Calculated properties

| formula | symmetry | case | method | remark | result |
|---|---|---|---|---|---|
| SnGeSi2S8 | Pmmm | - | PBE+D3 | - | E_form -0.24 eV per atom |
| monoclinic ZrSiGe2 | Cm | - | DFT-PBE | - | V/N 20.3 Å3/atom |
| hexagonal close-packed lanthanum metal | - | +2% (0001) biaxial strain | DFT (LDA) | - | mean Fermi speed 3.728 10⁵ m/s; average in-plane normal stress (+ tensile, − compressive) 0.707 GPa |
| monoclinic Sn2Sb2Se5 | Cm | +2.4% (001) biaxial strain, out-of-plane dimension fixed | DFT-PBEsol | doubtful | strain energy 10.27 meV atom⁻¹ |
| Nb2CN | Fd-3m | - | LDA (VWN) | doubtful: it includes the strain energy of another functional's geometry | ΔE relative to the P4/mmm configuration -19.22 meV atom⁻¹ |
| orthorhombic calcium lead titanium oxide CaPbTi2O6 | Pmm2 | uniaxially strained by -2.25% along [010], zero transverse strain | DFT (LDA) | doubtful: it includes the strain energy of another functional's geometry | strain energy -2.431 meV atom⁻¹ |
| MgPb4SSe4 | I4mm | - | DFT-PBE | - | V/N 28.1 Å3/atom |
| β-MoB | Cmcm | at 5 GPa | DFT-r2SCAN | - | maximum first-shell B–neighbour separation r_max 1.838 Å; ΔV/V -1.495 % |